Within r2SCAN+D3(BJ), BiGaSe2Te (space group P3m1) is found to have a DOS within ~0.4 eV of E_F of 0.080 states/eV per atom.
Neutral Se_Cd (site 1 of 2) in SnCd3Se4 (space group P4/mmm) (periodic cell with 32 atoms) was studied in PBEsol, where its DOS within ~0.4 eV of E_F equals 0.189 states/eV per atom.
B substituting for C (site 1 of 4) in Ge11SiC4 (space group Pm) (1 in 8) was studied in vdW-DF-C09 (remark: doubtful: it includes the strain energy of another functional's geometry), where its energy of substitution equals -1.44 eV.
Within BLYP, In_Pb in Pb2Ag5O6 (space group P-31m) (1 of 4 replaced) is found to have a DOS within ~0.4 eV of E_F of 0.071 states/eV per atom.
The (110) surface of TaMn (space group Pm-3m) (6.4 Å film) was studied in r2SCAN+SOC, where its magnetization M equals 0.63 μB per atom.
Within HSE06+D3, Sn2PtSe6 (space group C2/m) is found to have a crystallographic density D_x of 6.721 g/cm3, a ⟨d_NN⟩ of 2.581 Å, an a-axis lattice constant of 13.87 Å, a b-axis length of 3.777 Å, a lattice constant c of 8.838 Å and a conventional unit-cell parameter β of 104.7 °.
Re_In in CuAu-ordered copper indium sulfide (space group P-4m2) (1 of 8 replaced) was studied in r2SCAN+rVV10, where its energy of substitution equals 2.96 eV.
Within BEEF-vdW, Co_Cr (12-fold site) in A15 chromium metal (1 of 32 replaced) is found to have a DOS within ~0.4 eV of E_F of 0.927 states/eV per atom.
Cu2Al2Ti (space group R-3m) was studied in MACE-MPA-0 (machine-learned potential) (remark: doubtful: the cell and its end members may not have kept one structure), where its TiCu4–TiAl4 mixing energy (I4/m endmembers as reference) equals -13.53 meV/atom.
Within HSE06, the (110) facet of CsCl-type AgLa (space group Pm-3m) (film thickness 10.6 Å) is found to have a computed electronic band gap of 0.00 eV. In the lab, bulk AgLa (Pm-3m) shows a band gap of 0 eV (a metal, no gap).
Au_Cu in stannite copper cadmium tin selenide (1 of 10 replaced) was studied in HISS, where its computed widest DOS gap near the Fermi level E_F equals 1.102 eV and its computed occupied-unoccupied gap equals 1.102 eV. As measured, undoped Cu2CdSnSe4 (tetragonal, I-42m) has a band gap of 0.96 eV.
Within BEEF-vdW, Mn substituting for Co in CoSi (space group P21/c) (1 in 16) (remark: doubtful: it includes the strain energy of another functional's geometry) is found to have an energy of substitution of 0.52 eV.
Within vdW-DF3-opt2, the (111) surface of Ti3In (space group Pm-3m) (11.9 Å film) is found to have a work function Φ of 4.51 eV.
Within r2SCAN, W substituting for Ta in TaFeSi (space group Pnma) (1 in 8) is found to have a DOS within ~0.4 eV of E_F of 0.628 states/eV per atom.
NiCr2B2 (space group Immm) was studied in HISS, where its computed electronic band gap equals 0.00 eV.
The (11-20) facet of TaHfSi2C4 (space group P3m1) (film thickness 8.1 Å) was studied in r2SCAN+SOC, where its work function Φ equals 3.43 eV.